First-principles data

We ran MACE-MPA-0 (machine-learned potential) on AuAg2Y2Ca in I4mm and found that its enthalpy of formation is -0.5 eV/atom. We ran DFT-HSE06 on TiNiP in P-6m2 and found that its density of states within about 0.2 eV of the Fermi energy is 0.532 states/eV per atom and its Fermi-surface average of vF is 3.842 10⁵ m/s. We ran DFT-HSE06 on Zr2RuSi2 in Immm (-1% uniaxial strain along [001]) and found that its volume is 16 A^3/atom. When La3Sr2BaN3O3 in Cm is calculated with vdW-DF2, the volume is 20 A^3/atom.